Task: estimate the DFT-r2SCAN result for the interface between AlZn and a-Al2O3 (remark: a learned potential made the glass; this method failed a lab check: effective work function on HfO₂).
Answer: Φ_m,eff 3.79 eV

Q: What does DFT-r2SCAN give for the interface between Ba3Ti and a-HfO2 (remark: a learned potential made the glass; this method failed a lab check: effective work function on HfO₂)?
A: The Φ_m,eff is 3.26 eV.

Q: What does DFT-r2SCAN give for the interface between Au3Ba and a-Al2O3 (remark: a learned potential made the glass; this method failed a lab check: effective work function on HfO₂)?
A: The Φ_m,eff is 3.46 eV.

Task: estimate the DFT-r2SCAN result for the interface between Pd3Hf and a-Al2O3 (remark: a learned potential made the glass; this method failed a lab check: effective work function on HfO₂).
Answer: Φ_m,eff 4.39 eV

Q: What does DFT-r2SCAN give for the interface between AuCu and a-HfO2 (remark: a learned potential made the glass; this method failed a lab check: effective work function on HfO₂)?
A: The Φ_m,eff is 4.38 eV.

Q: What does DFT-r2SCAN give for the interface between AlHf and a-SiO2 (remark: a learned potential made the glass)?
A: The Φ_m,eff is 3.93 eV, the vacuum work function of the separated metal slab is 3.86 eV and the ideal work of separation with unrelaxed surfaces is 1.69 J/m².

Task: estimate the DFT-r2SCAN result for the interface between Al3Ca and a-Al2O3 (remark: a learned potential made the glass; this method failed a lab check: effective work function on HfO₂).
Answer: Φ_m,eff 3.40 eV

Task: estimate the DFT-r2SCAN result for the interface between Ba3Au and a-HfO2 (remark: a learned potential made the glass; this method failed a lab check: effective work function on HfO₂).
Answer: Φ_m,eff 3.25 eV

Q: What does DFT-r2SCAN give for the interface between Ca3Bi and a-HfO2 (remark: a learned potential made the glass; this method failed a lab check: effective work function on HfO₂)?
A: The Φ_m,eff is 3.26 eV.

Task: estimate the DFT-r2SCAN result for CoV on amorphous HfSiO4 (remark: a learned potential made the glass; this method failed a lab check: effective work function on HfO₂).
Answer: Φ_m,eff 4.16 eV

Task: estimate the DFT-r2SCAN result for the interface between Rh3Al and a-HfO2 (remark: a learned potential made the glass; this method failed a lab check: effective work function on HfO₂).
Answer: Φ_m,eff 4.52 eV

Task: estimate the DFT-r2SCAN result for Sc on amorphous HfO2 (remark: a learned potential made the glass; this method failed a lab check: effective work function on HfO₂).
Answer: Φ_m,eff 3.38 eV